First-principles data

r2SCAN+rVV10//rev-vdW-DF2 predicts that the dissociation of adsorbed CH₃CH₂CHC into adsorbed CH₃CHCHC and H on Ru(0001) (remark: the same calculation in rev-vdW-DF2 missed its lab check) has an E_a from the adsorbed reactant of 0.73 eV.

optB88-vdW//rev-vdW-DF2 gives H loss from cyclo[CH₂CH₂CH₂CH₂CH₂CH₂CH₂CH₂]* to the surface, giving cyclo[CH₂CH₂CH₂CH₂CH₂CH₂CH₂CH]* + H*, on Ir(111) (remark: the same calculation in rev-vdW-DF2 missed its lab check) an E_a from the adsorbed reactant of 0.72 eV and a transition-state energy referenced to the vapour-phase reactant of -0.21 eV.